{"compound": "In2Sb7", "space_group": "No. 162", "method": "DFT (PBEsol)", "remark": "doubtful", "near-Fermi-level density of states (DOS, window half-width ≈ 0.2 eV) [states/eV per atom]": 0.564}
{"compound": "B2HfNb", "space_group": "No. 38", "system": "on the lattice of NbMoB2", "method": "DFT (PBEsol)", "near-Fermi-level density of states (DOS, window half-width ≈ 0.2 eV) [states/eV per atom]": 0.362, "⟨v_F⟩ [10⁵ m/s]": 5.036}